the gas-phase reaction SiH2Cl2 → SiCl2 + H2 | CCSD(T)//PBE0-D3(BJ) (remark: the same calculation in ωB97M-V missed its lab check) | ΔH‡ (298 K), one step 307.5 kJ mol⁻¹
the gas-phase abstraction Ni(tmeda)Cl2 + CH3 → Ni(CH3N(CH3)CH2CHN(CH3)CH3)Cl2 + CH4, tmeda: tetramethylethylenediamine | PW6B95-D3(BJ)//ωB97X-D3(BJ) (remark: the same calculation in ωB97M-V missed its lab check on activation energies; spin-contaminated) | ΔH‡(298 K) relative to separated reactants on the doublet surface 31.0 kJ mol⁻¹
the gas-phase ligand exchange GeCl4 + SiH2I2 → GeCl3I + SiH2ClI | PBE0-D3(BJ)//ωB97X-D3(BJ) (remark: not checked against measurements) | H(TS) − H(separated reactants) at 298 K on the singlet (S = 0) surface 129.5 kJ mol⁻¹
the gas-phase reaction B(OtBu)3 → B(OH)(OtBu)2 + Me2C=CH2 | PBE0-D3(BJ) (remark: not checked against measurements) | ΔH‡ (298 K), one step 232.3 kJ mol⁻¹ | one-step activation entropy at 298 K and 1 bar 31 J/(mol K)